DFT results

TiMo3N4 (space group P-6m2) (+3% biaxial strain in the (11-20) plane) was studied in r2SCAN, where its strain normal to the (11-20) plane equals -1.608 %. TiMoRu2 (space group P4/mmm) was studied in r2SCAN, where its energy of formation equals -0.3 eV/atom.